Compound; Space group; System; Method; Result
MgAu7; Fm-3m; -; r2SCAN+rVV10; E_f -0.17 eV atom⁻¹
BeGeAs2; I-42d; (116) surface; r²SCAN; surface energy γ 1.00 J/m^2
SrLa4Pt4; #62; non-spin-polarized; r²SCAN; calculated band-gap energy 0.00 eV
Y2N; #164; non-spin-polarized; r2SCAN+D4; mean atomic volume 21.1 Å³/atom
Ba3Ga4O9; #2; -; derived from a search for surface states (r2SCAN); semilocal Eg(surface)/Eg(bulk) 94 %
BaYMg17; #160; -; LDA; E_f -0.04 eV atom⁻¹
Ba3MgSb2O9; P63/mmc; -; r²SCAN; magnetic moment 0.00 μB/atom
YPdAg2; I4/mmm; -; r²SCAN; bulk modulus B 101 GPa